Calculated properties

wurtzite beryllium oxide [#186], substitutional Ir on the Be site (Ir_Be), with the pure elements as reservoirs / HSE06 (remark: a hybrid suits this metal reservoir poorly; not checked against measurements) / formation energy with the Fermi level at midgap 10.86 eV / ground-state defect charge for E_F − E_V = E_g/2 0.00 e / formation energy at the VBM for charge state +3 3.87 eV / formation energy at the VBM for charge state +2 4.71 eV / formation energy at the VBM for charge state +1 6.89 eV / formation energy at the VBM for charge state 0 10.86 eV
ordered Ga₀.₇₅Al₀.₂₅P [#215], substitutional S on the P site (S_P), an ordered alloy, with the pure elements as reservoirs / rev-vdW-DF2 with HSE06 band edges (remark: not checked against measurements) / formation energy with the Fermi level at midgap -0.22 eV / ground-state defect charge for E_F − E_V = E_g/2 1 e
cubic zinc sulphide, F interstitial (Fᵢ), with the pure elements as reservoirs / r²SCAN with HSE06 band edges (remark: a lower state may be missing; not checked against measurements) / formation energy with the Fermi level at midgap -1.91 eV / ground-state defect charge for E_F − E_V = E_g/2 -1 e
α-tin monoxide [#129], Ti interstitial (Tiᵢ), with the pure elements as reservoirs / HSE06 (remark: an unsure finite-size correction; a lower state may be missing; a hybrid suits this metal reservoir poorly; not checked against measurements) / formation energy with the Fermi level at midgap 0.15 eV / formation energy at the VBM for charge state +2 -0.18 eV / formation energy at the VBM for charge state +1 0.05 eV
WO3 [P21/c], Br on O's site, on the 4e site with 2 W neighbours at a mean 1.97 Å, with the pure elements as reservoirs / rev-vdW-DF2 with HSE06 band edges (remark: not checked against measurements) / formation energy with the Fermi level at midgap 2.20 eV / ground-state defect charge for E_F − E_V = E_g/2 1 e
ordered Ga₀.₅Al₀.₅Sb [#115], H interstitial (Hᵢ), an ordered alloy, with the pure elements as reservoirs / HSE06 (remark: a lower state may be missing; not checked against measurements) / formation energy with the Fermi level at midgap 1.24 eV / ground-state defect charge for E_F − E_V = E_g/2 -1 e / formation energy at the VBM for charge state +1 0.79 eV / formation energy at the VBM for charge state -1 1.79 eV
Mg3CdTe4 [P-43m], Ni on Mg's site, an ordered alloy, with the pure elements as reservoirs / rev-vdW-DF2 with HSE06 band edges (remark: not checked against measurements) / formation energy with the Fermi level at midgap 2.71 eV / ground-state defect charge for E_F − E_V = E_g/2 0.00 e
Si2CN4 [Aea2], Hf on Si's site, with the pure elements as reservoirs / r²SCAN with HSE06 band edges (remark: not converged with the cell's size; not checked against measurements) / formation energy with the Fermi level at midgap -0.22 eV / ground-state defect charge for E_F − E_V = E_g/2 0.00 e